DFT results

| compound | system | functional | remark | Arrhenius activation energy for reaction from the adsorbed state (250 °C) [eV] | log10 of the first-order rate constant for reaction of the adsorbed species, in s⁻¹, at 250 °C | decadic logarithm of the reverse reaction rate constant, k in s⁻¹, at 250 °C | log10 of the fraction of impinging molecules that react at 250 °C |
|---|---|---|---|---|---|---|---|
| methylated amorphous SiO2 as a model for SiOCH, with 2.8 Si–CH3 nm⁻² and 1.4 OH nm⁻² | reaction [C8H18O3P]* + Ru(tmm)(CO)3 → [C8H18O3P]Ru(tmm)(CO)2* + CO (Ru(tmm)(CO)3 = tricarbonyl(trimethylenemethane)ruthenium) at a full inhibitor layer of octylphosphonic acid (bound by OctPO3H2 + OH* → PC8H18O3* + H2O; 0.7 per nm²), 1.45 nm² slab cell, gas phase at 10 Pa | transition-state theory on HSE06-D3(BJ)//r2SCAN+rVV10 | not checked against measurements; an unconfirmed saddle; one patch of a glass that a learned potential made; the slab may have a lower form; with estimated vibrations | 2.02 | -6.3 | 8.5 | -18.1 |